{"formula": "a free-standing (100) film of 6 cation layers cut from polar orthorhombic (Pca21) HfO2", "case": "polar axis c, 1×2 cell, bare, doped with 2 In for Hf and 1 O vacancy per 51 Å² cell, dopants in the second cation layer", "xc": "LDA on r2SCAN+rVV10 geometries", "remark": "not checked against measurements", "E_sol(In) per In, bixbyite In2O3 absorbed, monoclinic HfO2 expelled [eV per In]": 0.642, "doping-induced shift of the dopant-side vacuum level relative to the far-side vacuum level [eV]": -0.33}
{"formula": "free-standing rutile (P42/mnm) TiO2(110) slab with 6 cation layers", "case": "2×1 cell, bare, 2 In on Ti sites and 1 O vacancy per 38 Å² cell, dopants in the middle layers", "xc": "one-shot HSE06 on r2SCAN+rVV10 orbitals and geometries", "remark": "not checked against measurements", "solution energy (taking up bixbyite In2O3 and giving off rutile TiO2) [eV per In]": 1.217}